Simulation summary

product complex of the gas-phase abstraction Ru(chd)(CO)3 + O → Ru(cyclo[CH2CHCHCHCHCH])(CO)3 + OH, triplet; chd: 1,3-cyclohexadiene by ωB97X-V => Ru-O distance (additional bond between the two reactants) 2.00 Å, Ru-O Mayer bond order (additional bond between the two reactants) 0.84, total Hirshfeld charge on the first reactant's atoms 0.43 e, net spin population on the first reactant's atoms 1.91